DFT results

the elementary step CH₃* + O* → CH₂* + OH* on Rh(111) was studied in harmonic transition-state theory on rev-vdW-DF2 (remark: this method missed its lab check on barriers), where its log10 of the forward rate constant in s⁻¹ at 200 °C, per site at unit coverages equals 0.4, its log10 of the forward rate constant in s⁻¹ at 300 °C, per site at unit coverages equals 2.6, its log10 of the forward rate constant in s⁻¹ at 400 °C, per site at unit coverages equals 4.2 and its log10 of the reverse rate coefficient in s⁻¹ per surface site at 300 °C, for unit coverages of the reacting species equals 3.2.

the gas-phase ion-pair formation e⁻ + In(MeCp)Me → In(MeCp)⁺ + CH3⁻ + e⁻ was studied in ωB97M-V//ωB97X-D3(BJ) (remark: not checked against measurements; a structure keeps a stray imaginary mode), where its thermodynamic threshold energy at 0 K equals 7.70 eV.

Within PBE0-D3(BJ) on r²SCAN+rVV10 geometries, the reaction Si-C + H2 → Si-H + H-C of one molecule with one Si-C bond in amorphous SiOCN containing 11 atomic percent hydrogen (modeled as Si₄₀O₄₀N₁₈C₁₀H₁₄) (for one 1.98 Å Si–C bond selected for low product energy, attacked Si coordinated by 3 O and 1 C, leaving C by 2 H and 2 Si, at 101°, 102° and 140° to the breaking bond) (remark: the same calculation in r2SCAN+rVV10 missed its lab check on reaction energies; the glass is a bond-switching model) is found to have an energy change on reaction, starting from the free gas and the gas-free glass (negative when favoured) of -2.35 eV.

One N2 molecule in hydrogenated a-C containing 36 atom % H (C₉₆H₅₄ supercell) (solute at rest in its lowest-energy site in one amorphous cell, centred 2.15 Å from the nearest atom of the solute-free host, minimum solute–host separation r(N–H) = 2.16 Å) was studied in r²SCAN+rVV10 (remark: the glass is a bond-switching model; for the intact gas, which may also react with the glass), where its highest harmonic frequency of the guest (host atoms fixed) equals 2410 1/cm, its 2nd highest harmonic eigenfrequency of the guest with the glass immobilised equals 270 1/cm, its harmonic vibrational frequency of the guest's 3rd highest mode with the glass atoms frozen equals 220 1/cm, its guest harm. vib. freq. (4th highest, glass fixed) equals 190 1/cm, its guest harm. vib. freq. (5th highest, glass fixed) equals 170 1/cm and its guest harm. vib. freq. (6th highest, glass fixed) equals 80 1/cm.

Within r2SCAN, yttrium-doped tetragonal Hf₀.₅Zr₀.₅O₂ (space group P42/nmc) with Y on 6.25% of its cation sites and compensating vacancies on 1.56% of its O sites (fully relaxed, single Hf₁₅Zr₁₅Y₂O₆₃ SQS) (remark: not checked against measurements) is found to have a computed bandgap energy (counting any defect levels) of 4.70 eV.

Within rev-vdW-DF2, SiI₃N(C(CH₃)(NCH₃))(CH₃)* → SiI₂N(C(CH₃)(NCH₃))(CH₃)* + I* on the Ru/Si-terminated (110) surface of CsCl-type RuSi (remark: not checked against measurements; a lower, chelated state may have been missed) is found to have a ΔE of reaction with adsorbates at infinite separation of -2.23 eV.

the gas-phase dissociative ionization e⁻ + GaMeF → GaMe⁺ + F + 2 e⁻ was studied in B2GP-PLYP-D3(BJ)//ωB97X-D3(BJ) (remark: not checked against measurements), where its thermodynamic threshold energy at 0 K equals 11.81 eV.

Within r²SCAN ΔSCF, an O atom (bonded to 1 Mg at 1.91 Å and 2 Hf at 2.00 to 2.04 Å; bonded to the added Mg; 4.2 Å into the amorphous HfO2 from the electrode's outer plane) at Mg on Hf's site (3.1 Å into the amorphous HfO2 from the electrode's outer plane) in a stack of amorphous HfO2 between TiN(001) electrodes with 5.2 more O per nm² (remark: atoms' shifts narrowly missed their lab check; one small model of the interface; the stack has a lower, rebuilt form; the oxide's binding energies are probably too high) is found to have a Fermi-level-referenced O 1s binding energy (calibrated with one measured line) of 529.15 eV.

Within r2SCAN, N_O in orthorhombic Hf₀.₅Zr₀.₅O₂ between TiN(111) electrodes with 5.6 extra O per nm² (in orthorhombic Hf₀.₅Zr₀.₅O₂, 6.3 Å from the outermost electrode plane at interface 1, site coordinated by 2 Hf and 1 Zr, 6.3×10¹³ cm⁻²) (remark: one site in one model; the defect moves or rebonds away from this site; not checked against measurements) is found to have an E_f(EF,electrode) relative to molecular N₂ and molecular O₂ of 2.30 eV.

gaseous Rh(C2H4)2 (name: bis(ethylene)rhodium) was studied in ωB97X-D3(BJ), where its centre-to-ligand Rh–C distance equals 2.127 Å and its C2H4-Rh-C2H4 angle equals 180 degrees.

acidic Mo–O hydrolysis (cluster: MoO₂(OH)-OMoO₂OH, model for: MoO₃, etchant: aq. H₃O⁺) (3 additional explicit water molecules, 1 M etchant, hydrolysis) was studied in ωB97M-V/C-PCM//B3LYP-D4 (remark: this method missed its lab check; the change with temperature is unreliable; rough, as its top isn't a saddle; probably too high, as the hydronium must stay beside the bond; the metal has fewer neighbors than in many solids, so may react far more easily than its film; the metal may hold too few waters; ωB97M-V's barriers on metals are below measured ones; forms with a further bridge, which can be much lower, were left out), where its lg(k/s⁻¹) per bond from Eyring theory at 80 °C and c(etchant) = 1 mol/L equals 0.9 and its lg(k/s⁻¹) per bond from Eyring theory at 160 °C and c(etchant) = 1 mol/L equals 1.0.

Within r²SCAN+rVV10, the reaction Ge2H6(g) → Ge2H5* + H* (dissociative adsorption) at two neighbouring atoms of a step's edge (bare Si and bare Si) on otherwise hydrogen-terminated Si(001) 2x1 surface with non-rebonded SB-type steps (4.73 nm² supercell) is found to have a Ge-Si bond length of the newly formed bond in the product of 2.38 Å and a H-Si bond length of the newly formed bond in the product of 1.50 Å.

polar orthorhombic (Pca21) HfO₂ with Sn on 12.5% of the cation sites (fully relaxed, single Hf₂₈Sn₄O₆₄ SQS) was studied in HSE06 (remark: not checked against measurements), where its Hill bulk modulus, BH equals 154 GPa and its arithmetic mean of the Voigt and Reuss shear moduli equals 103 GPa.

Within PBEsol, H at an interstitial site in rock-salt magnesium oxide (minimum-energy geometry along the jump path) (remark: not checked against measurements) is found to have a diagonal component of the isotropic elastic dipole tensor, P11 = P22 = P33 (charge state -1, EF at VBM, positive for lattice expansion) of 11.1 eV.

Within scalar-relativistic LDA, an isolated neutral Cs–La atom pair (lowest-energy spin-unrestricted solution found) (remark: unlike r2SCAN's) is found to have a number of spin-up minus spin-down electrons with the atoms 0.35 Å apart of 2, a number of spin-up minus spin-down electrons with the atoms 0.45 Å apart of 0.00, a number of spin-up minus spin-down electrons with the atoms 0.7 Å apart of 2, a number of spin-up minus spin-down electrons with the atoms 0.8 Å apart of 2, a number of spin-up minus spin-down electrons with the atoms 1.3 Å apart of 2 and a number of spin-up minus spin-down electrons with the atoms 1.4 Å apart of 0.00.

A Zn atom (bonded to 4 O at 1.95 to 2.10 Å) in amorphous InGaZnO4 of low density (5.24 g/cm³) (defect-free, quenched sample 5) was studied in LAK on r²SCAN geometries (remark: such values missed their lab check; a learned potential made the glass), where its ⁶⁷Zn C_Q equals 17.3 MHz.